r2SCAN-L predicts that Ag₄Zn₃ in I4/mmm has a density of states within about 0.2 eV of the Fermi energy of 0.247 states/eV per atom. PBEsol predicts that C₂Ge₃Si₃ in Pmm2 (uniaxially strained by -3.6% along [001], zero transverse strain) has a density of states within about 0.2 eV of the Fermi energy of 0.054 states/eV per atom, an E(ε) − E(0) of 13.10 meV atom⁻¹ and a uniaxial stress (+ tensile, − compressive) of -7.435 GPa. PBEsol gives CoPt₄ in I4/mmm (-0.8% biaxial strain parallel to (001)) a density of states within about 0.2 eV of the Fermi energy of 1.333 states/eV per atom, a spin polarization near EF of -8.72 %, a largest atomic spin magnetic moment of 1.918 Bohr magnetons, a M_orb for the most magnetic atomic species of 0.063 Bohr magnetons and an average of the two in-plane principal stresses (tension taken as positive) of -3.042 GPa. AM05 gives Ta₅V₃ in P4/mmm a density of states within about 0.2 eV of the Fermi energy of 1.611 states/eV per atom. vdW-DF2 predicts that ScNiGa in P-62m (+1.5% uniaxial strain along [1-100]) (remark: doubtful) has a density of states within about 0.2 eV of the Fermi energy of 0.761 states/eV per atom. PBEsol gives Cu₄LaMg₂Sm in P6̄m2 (remark: doubtful) a density of states within about 0.2 eV of the Fermi energy of 1.694 states/eV per atom. r2SCAN predicts that C₃Cr₂Lu₂ in C2/m (+1.6% biaxial strain in (100), no Poisson relaxation) (remark: doubtful: the average over energy may be far from the value at the Fermi level itself, and can even change the other way) has a density of states within about 0.2 eV of the Fermi energy of 0.594 states/eV per atom. r2SCAN predicts that FeNi₄Pd₄ in C2/m (+2% biaxial strain parallel to (100)) has a density of states within about 0.2 eV of the Fermi energy of 0.915 states/eV per atom, a spin polarization near EF of -76.02 %, a largest atomic spin magnetic moment of 3.482 Bohr magnetons, an E(ε) − E(0) of 10.29 meV atom⁻¹ and an average of the two in-plane principal stresses (tension taken as positive) of 6.262 GPa. r2SCAN predicts that W₂Zr₃ in I4/mmm (+0.8% [001] uniaxial strain) has a density of states within about 0.2 eV of the Fermi energy of 1.396 states/eV per atom, an E(ε) − E(0) of 0.201 meV atom⁻¹ and a uniaxial stress (+ tensile, − compressive) of 0.616 GPa. r2SCAN predicts that YRh2GaGe in P4/nmm (on the lattice of YRh2GaSi) has a density of states within about 0.2 eV of the Fermi energy of 0.593 states/eV per atom, a G_VRH of 39.39 GPa, a VRH-averaged elastic modulus E of 109.9 GPa, an elastic constant C11 of 207.8 GPa, an elastic constant C12 of 148.8 GPa and an elastic constant C13 of 158.3 GPa. vdW-DF3-opt2 predicts that RuTa₂W₂ in I4/mmm has a density of states within about 0.2 eV of the Fermi energy of 0.770 states/eV per atom. r2SCAN predicts that rhombohedral FeLaO₃ in R3̄c (+2% [112̄0] uniaxial strain) (remark: doubtful: the cells may differ in a second way, such as a distortion that only some of them made, so their differences needn't come from the stated change) has a density of states within about 0.2 eV of the Fermi energy of 0.144 states/eV per atom, a spin polarization near EF of -15.31 % and an E(ε) − E(0) of 2.434 meV atom⁻¹. r2SCAN+rVV10 predicts that CrO₆Pb₂W in Fm3̄m (+1.6% [110] uniaxial strain) has a density of states within about 0.2 eV of the Fermi energy of 0.222 states/eV per atom, a spin polarization near EF of -99.92 % and a largest atomic spin magnetic moment of 2.587 Bohr magnetons. PBEsol predicts that B₃NbTa in Amm2 has a density of states within about 0.2 eV of the Fermi energy of 0.258 states/eV per atom. OFR2 gives Ge3SiC2 in Imm2 a density of states within about 0.2 eV of the Fermi energy of 0.229 states/eV per atom. PBEsol predicts that AgCu₅Ni₂ in C2/m (+1% biaxial strain parallel to (010)) (remark: doubtful: the average over energy may be far from the value at the Fermi level itself, and can even change the other way) has a density of states within about 0.2 eV of the Fermi energy of 0.557 states/eV per atom. vdW-DF3-opt2 gives AsAu₅Ba₂Sb₂ in P4̄m2 (remark: doubtful) a density of states within about 0.2 eV of the Fermi energy of 0.287 states/eV per atom. LDA gives CoMn₅ in P6̄2m a density of states within about 0.2 eV of the Fermi energy of 1.210 states/eV per atom. AM05 gives AuCu₂GaS₄ in I4̄2m (+2% biaxial strain parallel to (001)) a density of states within about 0.2 eV of the Fermi energy of 0.632 states/eV per atom. r2SCAN predicts that CoNiPtSi₃ in Pmm2 (-3.6% [100] uniaxial strain) has a density of states within about 0.2 eV of the Fermi energy of 0.517 states/eV per atom, an E(ε) − E(0) of 1.401 meV atom⁻¹ and a uniaxial stress (+ tensile, − compressive) of -0.395 GPa. r2SCAN gives Ti₂U in Fd3̄m a density of states within about 0.2 eV of the Fermi energy of 1.878 states/eV per atom, a G_VRH of 31.09 GPa, a VRH-averaged elastic modulus E of 84.73 GPa, an elastic constant C11 of 176.9 GPa, an elastic constant C12 of 65.74 GPa and an elastic constant C44 of 20.63 GPa. v2-sregTM gives AlMg₂Si₂ in Immm (-1.6% [010] uniaxial strain) a density of states within about 0.2 eV of the Fermi energy of 0.339 states/eV per atom. HSEsol predicts that Co₂FeNi₂ in R3m (+1.5% biaxial strain in (0001), no Poisson relaxation) (remark: doubtful: the cells may be in different spin or electronic states, so their differences needn't come from the stated change) has a density of states within about 0.2 eV of the Fermi energy of 0.320 states/eV per atom, a spin polarization near EF of -34.69 % and a largest atomic spin magnetic moment of 3.126 Bohr magnetons. r2SCAN gives FeNi₃V₂ in P4/mmm (using the Mn₂FeNi₃ cell parameters) a density of states within about 0.2 eV of the Fermi energy of 0.647 states/eV per atom, a spin polarization near EF of 1.35 % and a largest atomic spin magnetic moment of 2.750 Bohr magnetons.